Simulation summary

compound  space group  theory  remark  mixing energy relative to Rb2NaIrBr6 and K2NaIrBr6 in the P-3m1 structure [meV/atom]
K3RbNa2Ir2Br12  No. 8  HSE06 hybrid DFT  doubtful: it includes the strain energy of another functional's geometry  0.098
KRb3Na2Ir2Br12  No. 8  HSE06 hybrid DFT  doubtful: it includes the strain energy of another functional's geometry  0.125